Computed values

DFT (PBEsol) predicts that the step edge parallel to [0001] between (10-10) terraces of Co in P63/mmc (single-layer height, without reconstruction) (remark: not checked against measurements; not resolved from the numerical error) has a step interaction parameter A (E_int/L = A/w² for step length L and terrace width w) of 36 meV Å.

DFT (PBEsol) gives the step edge parallel to [1-11] between (110) terraces of W in Im-3m (single-layer height, without reconstruction) (remark: not checked against measurements; not resolved from the numerical error) a step interaction parameter A (E_int/L = A/w² for step length L and terrace width w) of -7 meV Å.